Simulation summary

formula  symmetry  system  functional  remark  result
orthorhombic In2STe  Fmmm  ε_biax = +1.6% in the (001) plane  r²SCAN  -  longest distance from Te to its first shell of neighbours 2.833 Å; strain normal to the (001) plane -1.193 %
AuGaSeTe  R3m  +0.5% biaxial strain in the (0001) plane  GGA-PBEsol  doubtful  longest distance from Te to its first shell of neighbours 2.891 Å
monoclinic SSeSn4Te2  Pm  ε_biax = +1.6% in the (001) plane  r²SCAN  -  longest distance from Te to its first shell of neighbours 3.485 Å; strain normal to the (001) plane -1.787 %